- AlPbS2F [P4/mmm, no. 123], +6.75% shear strain between [001] and [100]: DFT (PBEsol) computed E_gap 0.2 eV
- ScGaCu2O4 [P-3m1, no. 164]: revTPSS computed E_gap 1.0 eV
- MgZnO2 [R-3m], +2% biaxial strain in the (0001) plane, other dimensions held: HSE06@PBE computed E_gap 3.9 eV; vs observed: Mg0.5Zn0.5O (alloy): band gap 4.5 eV (film)
- Ga3AlP3As [Cm]: HSE06@PBE computed E_gap 2.1 eV
- ScGa3In4N8 [Pm, no. 6], on the lattice of In4Ga3AlN8: DFT (PBE) computed E_gap 0.6 eV
- TiWP2Cl2 [P-6m2, no. 187], on the lattice of WCrP2Cl2: DFT (PBEsol) computed E_gap 0.0 eV
- TaNbS2Se2 [P3m1, no. 156]: r2SCAN meta-GGA computed E_gap 0.0 eV
- rhombohedral Bi2Se3: r²SCAN+rVV10 computed E_gap 0.4 eV; vs observed: band gap 0.27 eV (tetradymite, 298 K)
- HAlO2 [Cmc2_1, no. 36]: revPBE computed E_gap 5.7 eV
- SnC [P63mc]: HSE06@PBE computed E_gap 1.4 eV
- cubic TiSrO3 [Pm-3m, no. 221]: SCAN computed E_gap 2.2 eV; vs observed: band gap 3.25 eV (cubic perovskite)
- γ-Ge3N4 [Fd-3m, no. 227]: RPBE computed E_gap 2.0 eV